formula & space group & case & method & remark & result \\
\hline
GaCuLaCa & F4̄3m, #216 & - & DFT-PBEsol & - & calculated band gap 0.00 eV \\
HgSbTeI (010) surface & Cm, #8 & t_film = 4.2 Å & DFT-HSE06 & - & mean distance to the nearest neighbour 2.719 Å; distance between the film's outermost nuclei 4.070 Å; shortest distance between two atoms 2.685 Å \\
CaSrPI & R3m, #160 & - & PET-OMAD-S+D3(BJ) (machine-learned potential) & - & formation energy -1.62 eV/atom \\
HfSrO₃ & Cmcm, #63 & erbium incorporated on the strontium sublattice (ErSr) (8-fold site), doped with 25% erbium & DFT-PBEsol & - & lattice constant a 8.036 Å; lattice constant b 8.151 Å; lattice constant c 8.161 Å; mean distance from the doped site to its 8 nearest neighbours 2.656 Å; change in volume per atom -1.095 % \\
InAlMg₆Sr & P4mm, #99 & - & DFT-r2SCAN & - & formation energy -0.14 eV/atom \\
InIr₂U₂ & P4/mbm, #127 & - & EV93 & - & density of states within about 0.4 eV of the Fermi level 1.884 states/eV per atom; spin polarisation near the Fermi level 50.71 %; largest spin moment on one atom 1.450 μB \\
Ag₂Cs₃Cl₃Br₂ & Fmmm, #69 & - & DFT-PBEsol & - & calculated widest gap near the Fermi level 1.722 eV; calculated gap between filled and empty levels 1.722 eV \\
Co₂Fe₂Mn & P1̄, #2 & - & BEEF-vdW & doubtful: it includes the strain energy of another functional's geometry & formation energy 0.04 eV/atom \\